crystal & case & functional & remark & result \\
\hline
gaseous V(SiH3)Cl3⁺ & triplet, rearranged, cation of: trichloro(silyl)vanadium & ωB97X-D3(BJ) & - & V–Si distance 3.392 angstrom; shortest V–Cl interatomic distance 2.096 angstrom \\
gas-phase formation of VO(SiH$_3$)Cl$_2$ and HCl from VOCl$_3$ and SiH$_4$ by silylation & - & ωB97X-D3(BJ) & a species has a lower, rearranged form & V-Si bond length in the first product (bond formed by the reaction) 2.45 angstrom; MBO of the newly formed V–Si bond in product 1 0.90; charge on V in the first product from Hirshfeld population analysis 0.38 e \\